Calculated properties

crystal, space group, case, theory, ionization potential [eV], experiment
YScInN3, #44, "(010) surface plane, slab thickness = 4.7 Å", PBEsol, 3.87, -
rock-salt AgBr, -, "(001) surface plane, slab thickness = 14.6 Å", PBE, 5.43, AgBr (Fm-3m): ionisation energy = 6 eV (photoemission threshold)
alpha-cristobalite GeO2, #92, "(001) surface plane, slab thickness = 7.3 Å", PBE, 8.07, -
ScAlO3, #161, "(11-20) surface plane, slab thickness = 7.6 Å", RPBE, 6.39, -
ScAlN2, R-3m, "(10-10) surface, 3.5 Å film", PBE, 4.19, -
wurtzite GaAs, -, "(11-20) surface plane, slab thickness = 8.1 Å", HSE06@PBE, 5.53, GaAs (F-43m): ionisation energy = 5.56 eV
Li2TiF6, #136, "(001) surface plane, slab thickness = 13.4 Å", PBEsol, 8.34, -
MgZnCl4, #12, "free-standing 2D crystal, 2-layer slab", HSE06@PBE, 8.95, -